Within ωB97X-D3(BJ), the gas-phase addition MoOCl4 + HBr → Mo(OH)BrCl4 is found to have a singlet TS entropy relative to isolated reactants (T = 298 K, p = 1 bar) of -144.1 J/(mol K) and a change in zero-point energy on going from the free reactants to the singlet transition state of -0.7 kJ mol⁻¹. the gas-phase protolysis SnCl4 + H2O2 → Sn(OOH)Cl3 + HCl was studied in ωB97X-D3(BJ), where its singlet TS entropy relative to isolated reactants (T = 298 K, p = 1 bar) equals -146.8 J/(mol K) and its change in zero-point energy on going from the free reactants to the singlet transition state equals -9.4 kJ mol⁻¹. Within ωB97X-D3(BJ), the gas-phase abstraction WH2Cp2 + Br → WHCp2 + HBr is found to have a ΔS‡(298 K, 1 bar) relative to separated reactants on the doublet surface of -113.3 J/(mol K) and a change in zero-point energy on going from the free reactants to the doublet transition state of -7.9 kJ mol⁻¹. Within ωB97X-D3(BJ), the gas-phase abstraction Nb(CH3)3Cl2 + O → Nb(CH2)(CH3)2Cl2 + OH is found to have a triplet-path activation entropy from the free reactants (298 K, 1 bar) of -99.5 J/(mol K) and a ΔZPVE from separated reactants to the transition state on the triplet PES of -14.3 kJ mol⁻¹. Within ωB97X-D3(BJ), the gas-phase reaction MoH2Cp2 + Si(NH2)(OSiH3)3 → MoH(NHSi(OSiH3)3)Cp2 + H2 (second reactant: a molecular model of an amino group on oxide; surface modeled: silicon oxynitride) is found to have a singlet TS entropy relative to isolated reactants (T = 298 K, p = 1 bar) of -218.7 J/(mol K) and a change in zero-point energy on going from the free reactants to the singlet transition state of -4.4 kJ mol⁻¹. Within ωB97X-D3(BJ), gas-phase protolytic ligand exchange between ZrCl₄ and (CH₃)₂NNH₂ forming Zr(CH₃N(CH₃)NH)Cl₃ and HCl is found to have a singlet TS entropy relative to isolated reactants (T = 298 K, p = 1 bar) of -171.4 J/(mol K) and a change in zero-point energy on going from the free reactants to the singlet transition state of -8.0 kJ mol⁻¹. the gas-phase oxygen atom transfer reaction RuCl₄ + N₂O → RuOCl₄ + N₂ was studied in ωB97X-D3(BJ) (remark: a ground state's spin is unsure; spin-contaminated), where its singlet TS entropy relative to isolated reactants (T = 298 K, p = 1 bar) equals -137.2 J/(mol K) and its change in zero-point energy on going from the free reactants to the singlet transition state equals -4.6 kJ mol⁻¹. the bimolecular gas-phase exchange WO₂Cl₂ + SiH₂I₂ → WO₂ClI + SiH₂ClI was studied in ωB97X-D3(BJ), where its singlet TS entropy relative to isolated reactants (T = 298 K, p = 1 bar) equals -181.1 J/(mol K) and its change in zero-point energy on going from the free reactants to the singlet transition state equals 2.9 kJ mol⁻¹. Within ωB97X-D3(BJ), the protonolysis reaction Ta(CH₃)₃Cl₂(g) + HBr(g) → Ta(CH₃)₂BrCl₂(g) + CH₄(g) is found to have a singlet TS entropy relative to isolated reactants (T = 298 K, p = 1 bar) of -154.7 J/(mol K) and a change in zero-point energy on going from the free reactants to the singlet transition state of 4.7 kJ mol⁻¹. the protonolysis reaction Hf(NH₂)I₃(g) + NH₃(g) → Hf(NH₂)₂I₂(g) + HI(g) was studied in ωB97X-D3(BJ), where its singlet TS entropy relative to isolated reactants (T = 298 K, p = 1 bar) equals -167.2 J/(mol K) and its change in zero-point energy on going from the free reactants to the singlet transition state equals -7.6 kJ mol⁻¹. the bimolecular gas-phase exchange SnCl₄ + SiF₄ → SnCl₃F + SiClF₃ was studied in ωB97X-D3(BJ), where its singlet TS entropy relative to isolated reactants (T = 298 K, p = 1 bar) equals -153.9 J/(mol K) and its change in zero-point energy on going from the free reactants to the singlet transition state equals 1.6 kJ mol⁻¹. Within ωB97X-D3(BJ), the protonolysis reaction Ti(NH₂)₂I₂(g) + NH₃(g) → Ti(NH₂)₃I(g) + HI(g) is found to have a singlet TS entropy relative to isolated reactants (T = 298 K, p = 1 bar) of -151.8 J/(mol K) and a change in zero-point energy on going from the free reactants to the singlet transition state of -7.7 kJ mol⁻¹. the formation of RuH(CH₂CHCH₂)₂(OH) from Ru(CH₂CHCH₂)₂ and H₂O by gas-phase oxidative addition was studied in ωB97X-D3(BJ), where its singlet TS entropy relative to isolated reactants (T = 298 K, p = 1 bar) equals -154.5 J/(mol K) and its change in zero-point energy on going from the free reactants to the singlet transition state equals 3.8 kJ mol⁻¹. the protonolysis reaction NbHF₄(g) + H₂(g) → NbH₂F₃(g) + HF(g) was studied in ωB97X-D3(BJ), where its singlet TS entropy relative to isolated reactants (T = 298 K, p = 1 bar) equals -115.1 J/(mol K) and its change in zero-point energy on going from the free reactants to the singlet transition state equals 10.7 kJ mol⁻¹. the formation of IrH₂(NH₂)(PF₃)₃ from IrH(PF₃)₃ and NH₃ by gas-phase oxidative addition was studied in ωB97X-D3(BJ), where its singlet TS entropy relative to isolated reactants (T = 298 K, p = 1 bar) equals -156.5 J/(mol K) and its change in zero-point energy on going from the free reactants to the singlet transition state equals -2.3 kJ mol⁻¹. Within ωB97X-D3(BJ), H₂O oxidative addition at Ir(Me-amd)(CO)₂ forming IrH(Me-amd)(OH)(CO)₂ in the gas phase (Me-amd: N,N'-dimethylacetamidinate) is found to have a singlet TS entropy relative to isolated reactants (T = 298 K, p = 1 bar) of -151.8 J/(mol K) and a change in zero-point energy on going from the free reactants to the singlet transition state of -1.9 kJ mol⁻¹.